{"compound": "CuPt-ordered In₂PAs", "system": "+1.5% biaxial strain in the (10-10) plane", "method": "r²SCAN", "computed band gap [eV]": 0.26}
{"compound": "MgZnO₂", "space_group": "Cmmm", "system": "+1.6% biaxial strain in the (001) plane, other dimensions held", "method": "PBE+D3", "computed band gap [eV]": 1.99, "expt.": "Mg0.5Zn0.5O (alloy): band gap = 4.5 eV (film)"}